{"compound": "Rb4SiS4", "space_group": "P-421c", "method": "DFT (PBE)", "ρ [g/cm^3]": 2.73, "energy relative to competing phases [meV/atom]": -15, "atomization energy per atom [eV per atom]": 3.32}
{"compound": "LiAu3Sn4", "space_group": "P63mc", "method": "r2SCAN meta-GGA", "ρ [g/cm^3]": 9.70, "energy relative to competing phases [meV/atom]": -25, "atomization energy per atom [eV per atom]": 3.36, "DOS at the Fermi level [per eV per atom]": 0.27}
{"compound": "SrHBr", "space_group": "P4/nmm", "method": "DFT (PBE)", "ρ [g/cm^3]": 4.19, "energy relative to competing phases [meV/atom]": -32, "atomization energy per atom [eV per atom]": 3.15, "experimental value": "density 4.22 g/cm³ (PbClF type, 298 K)"}
{"compound": "Cs2LaIO6", "space_group": "Fm-3m", "method": "r2SCAN+rVV10", "ρ [g/cm^3]": 6.37, "energy relative to competing phases [meV/atom]": 7, "atomization energy per atom [eV per atom]": 4.30}
{"compound": "RbSiBO4", "space_group": "P63", "method": "DFT (PBE)", "ρ [g/cm^3]": 3.53, "energy relative to competing phases [meV/atom]": 59, "atomization energy per atom [eV per atom]": 5.89}
{"compound": "FeSiS", "space_group": "P21/c", "method": "DFT (PBE)", "ρ [g/cm^3]": 4.86, "energy relative to competing phases [meV/atom]": 178, "atomization energy per atom [eV per atom]": 4.57}
{"compound": "MoNiBe", "space_group": "Cmcm", "method": "r2SCAN meta-GGA", "ρ [g/cm^3]": 8.16, "energy relative to competing phases [meV/atom]": 91, "atomization energy per atom [eV per atom]": 4.91, "DOS at the Fermi level [per eV per atom]": 1.00}
{"compound": "La2C2Te", "space_group": "C2/m", "method": "r2SCAN meta-GGA", "ρ [g/cm^3]": 6.01, "energy relative to competing phases [meV/atom]": -74, "DOS at the Fermi level [per eV per atom]": 0.38}
{"compound": "Ti3Pd2In3", "space_group": "P-62m", "method": "DFT (PBE)", "ρ [g/cm^3]": 7.88, "energy relative to competing phases [meV/atom]": -9, "atomization energy per atom [eV per atom]": 4.15, "DOS at the Fermi level [per eV per atom]": 0.52}
{"compound": "KZn4P3", "space_group": "R-3m", "method": "DFT (PBE)", "ρ [g/cm^3]": 3.99, "atomization energy per atom [eV per atom]": 2.29}
{"compound": "Co2O3", "space_group": "P-1", "method": "r2SCAN+U", "ρ [g/cm^3]": 5.78, "energy relative to competing phases [meV/atom]": 137, "experimental value": "Co2O3 (phase not stated): density 5.18 g/cm³ (288 to 298 K)"}
{"compound": "HgCrF6", "space_group": "R-3", "method": "r2SCAN+rVV10", "ρ [g/cm^3]": 5.88, "energy relative to competing phases [meV/atom]": -24, "atomization energy per atom [eV per atom]": 3.57}
{"compound": "CPNF2", "space_group": "P21/m", "method": "r2SCAN+rVV10", "ρ [g/cm^3]": 2.05, "energy relative to competing phases [meV/atom]": 605, "atomization energy per atom [eV per atom]": 4.53}
{"compound": "Co3VSe4", "space_group": "R3m", "method": "r2SCAN meta-GGA", "ρ [g/cm^3]": 5.41, "atomization energy per atom [eV per atom]": 4.10}
{"compound": "elpasolite Cs2KCoF6", "method": "r2SCAN meta-GGA", "ρ [g/cm^3]": 4.54, "energy relative to competing phases [meV/atom]": -41, "atomization energy per atom [eV per atom]": 4.01}
{"compound": "Pb3O4", "space_group": "P-1", "method": "r2SCAN+rVV10", "ρ [g/cm^3]": 9.24, "atomization energy per atom [eV per atom]": 4.09, "experimental value": "Pb3O4 (minium, P42/mbc): density 8.926 g/cm³ (X-ray density); Pb3O4 (tetragonal, P42/mbc): cohesive energy 3.3927 eV per atom (0 K)"}
{"compound": "Rb3SbS4", "space_group": "Cmc21", "method": "r2SCAN meta-GGA", "ρ [g/cm^3]": 3.17, "energy relative to competing phases [meV/atom]": 12, "atomization energy per atom [eV per atom]": 3.14}
{"compound": "Tl2SnTe5", "space_group": "I4/mcm", "method": "r2SCAN meta-GGA", "ρ [g/cm^3]": 6.96, "energy relative to competing phases [meV/atom]": 5, "atomization energy per atom [eV per atom]": 2.59, "experimental value": "density 7.4 g/cm³ (tetragonal, X-ray density, calculated from lattice parameters)"}
{"compound": "Cu2CoO3", "space_group": "Pmmn", "method": "r2SCAN meta-GGA", "ρ [g/cm^3]": 6.35}
{"compound": "LaSmAl", "space_group": "Pnma", "method": "r2SCAN meta-GGA", "ρ [g/cm^3]": 5.91, "energy relative to competing phases [meV/atom]": 18, "DOS at the Fermi level [per eV per atom]": 0.97}
{"compound": "BaCu3O4", "space_group": "Cmmm", "method": "r2SCAN meta-GGA", "ρ [g/cm^3]": 5.45, "energy relative to competing phases [meV/atom]": 6, "atomization energy per atom [eV per atom]": 4.44}
{"compound": "BaAg2SiTe4", "space_group": "I-42m", "method": "r2SCAN+rVV10", "ρ [g/cm^3]": 5.88, "atomization energy per atom [eV per atom]": 3.54}
{"compound": "Sc2CCl2", "space_group": "R-3m", "method": "r2SCAN+rVV10", "ρ [g/cm^3]": 3.19, "energy relative to competing phases [meV/atom]": -59, "atomization energy per atom [eV per atom]": 5.63}
{"compound": "LiFeSiO4", "space_group": "Pc", "method": "DFT (PBE)", "ρ [g/cm^3]": 2.92, "energy relative to competing phases [meV/atom]": 68, "atomization energy per atom [eV per atom]": 5.45}
{"compound": "TiFeCoSi", "space_group": "F-43m", "method": "DFT (PBE)", "ρ [g/cm^3]": 6.77, "energy relative to competing phases [meV/atom]": 30, "atomization energy per atom [eV per atom]": 5.59, "DOS at the Fermi level [per eV per atom]": 0.48}
{"compound": "VPd2Be2", "space_group": "P4mm", "method": "r2SCAN meta-GGA", "ρ [g/cm^3]": 7.97, "energy relative to competing phases [meV/atom]": 63, "atomization energy per atom [eV per atom]": 4.49, "DOS at the Fermi level [per eV per atom]": 0.36}
{"compound": "KPaO3", "space_group": "Fd-3m", "method": "r2SCAN meta-GGA", "ρ [g/cm^3]": 5.65, "energy relative to competing phases [meV/atom]": 61, "atomization energy per atom [eV per atom]": 6.46}
{"compound": "Na3CaCl3", "space_group": "Pm-3m", "method": "r2SCAN+rVV10", "ρ [g/cm^3]": 1.93, "energy relative to competing phases [meV/atom]": 227, "atomization energy per atom [eV per atom]": 2.98}
{"compound": "Ca4MnS5", "space_group": "P4/nmm", "method": "r2SCAN meta-GGA", "ρ [g/cm^3]": 2.71, "energy relative to competing phases [meV/atom]": 54, "atomization energy per atom [eV per atom]": 4.77}
{"compound": "CsReF6", "space_group": "P-1", "method": "r2SCAN+rVV10", "ρ [g/cm^3]": 5.33, "energy relative to competing phases [meV/atom]": -53, "atomization energy per atom [eV per atom]": 4.44}
{"compound": "Na3AsSe3", "space_group": "P213", "method": "r2SCAN+rVV10", "ρ [g/cm^3]": 3.70, "energy relative to competing phases [meV/atom]": -43, "atomization energy per atom [eV per atom]": 3.03}
{"compound": "KAlTe2", "space_group": "I4/mcm", "method": "r2SCAN+rVV10", "ρ [g/cm^3]": 4.21, "atomization energy per atom [eV per atom]": 3.37}